Computed values

compound, symmetry, system, theory, remark, VBM depth below vacuum [eV], experiment
Zn5SeTe4, R3m, "(11-20) surface, 6.4 Å film", GGA-PBE, -, 5.3, -
cubic InN, -, "(110) face, thickness t = 8.8 Å", optB88-vdW, -, 5.3, -
NaLuS2, "R-3m, #166", "(11-20) face, thickness t = 3.9 Å", GGA-PBEsol, -, 5.8, -
orthorhombic tridymite (SiO2), "C2221, #20", "(110) face, thickness t = 13.1 Å", GGA-PBE, -, 6.6, SiO2 (amorphous): ionisation energy 9.4 eV
α-quartz GeO2, -, "(0001) face, thickness t = 9.5 Å", PBE0@PBE, -, 10.0, -
In3Al3P3Sb2As, "P31m, #157", "(10-10) face, thickness t = 12.6 Å", r²SCAN, -, 4.9, -
3C-SiC, F-43m, "(110) surface, 20.1 Å film, hydrogen-capped", LAK, -, 5.3, -
ordered W0.5Mo0.5S1.5Te0.5, "Pm, #6", "2D slab, 2-layer", rev-vdW-DF2, doubtful, 6.1, -